Calculated properties

Sr2OsO5(OH) [P1]
functional: r²SCAN shifted to the HSE06 gap
refractive index at 589 nm at 50° to the c axis: 2.21
real part of the refractive index at 589 nm with the electric field 8° off the b axis: 2.30
n(589 nm) at 37° from the a axis: 2.35

copper iron bromide (Cu2FeBr6) [C2/c]
functional: DFT (r2SCAN)
average iron spin moment with its induced spin polarisation included: 3.99 μB

sodium holmium thulium selenide (Na2HoTmSe4) [P2/m]
functional: r²SCAN+rVV10 shifted to the HSE06 gap
n(589 nm, E ⊥ ab): 2.39
refractive index along the b axis at 589 nm: 2.57
index of refraction along a at a wavelength of 589 nm: 2.57

NdMo2SbO9 [C2/c]
functional: DFT (r2SCAN)
first-neighbor distance r(Mo–O): 1.74 angstrom
first-neighbor distance r(Sb–O): 1.99 angstrom
first-neighbor distance r(Nd–O): 2.41 angstrom